| Compound | Case | Functional | Remark | Result |
|---|---|---|---|---|
| Co on B's site in free-standing monolayer h-BN | - | rev-vdW-DF2 | the conduction band edge is a weakly bound state; such values missed their lab check | transition level ε(0/+) measured down from the CBM 4.77 eV; transition level ε(-/0) measured down from the CBM 0.89 eV |
| interstitial O in amorphous In-Ga oxide (In:Ga = 2:1) | at a site where it rests at charge 0 as a peroxide ion, with O bonded to In at 2.18 Å, In at 2.23 Å, In at 2.26 Å, and O bonded to In at 2.17 Å, In at 2.43 Å, In at 2.56 Å | DD-PBE0 | a learned potential made the glass; not checked against measurements, and a related check on crystals missed; one site in one model | transition level ε(2-/0) measured down from the CBM 1.34 eV; transition level ε(2-/0) measured from the VBM 2.00 eV |